Calculations on Th2HfTe7 in P21/m with r2SCAN+rVV10 yield an E_form of -1.13 eV atom⁻¹.

Calculations on PBr3 in Pnma with PBE+D3 yield an E_form of -0.33 eV atom⁻¹.

Calculations on KFe2As2 in No. 139 with PBE yield an E_form of -0.31 eV atom⁻¹.

With r2SCAN+rVV10, we obtain for Pr2TlSb4 in No. 115 an E_form of -0.78 eV atom⁻¹.

Calculations on La3AgSiS7 in No. 173 with HSE06 yield an E_form of -1.80 eV atom⁻¹.

With r2SCAN, we obtain for Na2Ca8O9 in No. 166 an E_form of -2.90 eV atom⁻¹.

With PBEsol, we obtain for Sc3Zr5Co4Si8 in Pm an E_form of -0.94 eV atom⁻¹.

With r2SCAN+rVV10, we obtain for Cs6AsBr2Cl in No. 14 an E_form of -1.38 eV atom⁻¹.

Calculations on zinc-blende InSb in F-43m with PBE yield an E_form of -0.13 eV atom⁻¹. Measurements on it find a formation enthalpy of -7.44 kcal/mol (298 K).

With r2SCAN+rVV10, we obtain for TlGeBr3 in No. 62 an E_form of -0.73 eV atom⁻¹.

Calculations on KI3 in No. 62 with r2SCAN+rVV10 yield an E_form of -0.87 eV atom⁻¹. In the lab, KI3 (phase not stated) shows a formation enthalpy of -320.7 kJ/mol (298 K).

Calculations on B4Se3S3I2 in No. 176 (nonmagnetic calculation) with r2SCAN+rVV10 yield an E_form of -0.24 eV atom⁻¹.

With r2SCAN, we obtain for cubic CsSnBr3 an E_form of -1.36 eV atom⁻¹.

With r2SCAN, we obtain for Ti5AlSb3 in No. 193 an E_form of -0.56 eV atom⁻¹.

With r2SCAN, we obtain for CrVO3(AsO4) in No. 1 an E_form of -1.91 eV atom⁻¹.

Calculations on ScNiSi in No. 44 with r2SCAN yield an E_form of -0.84 eV atom⁻¹.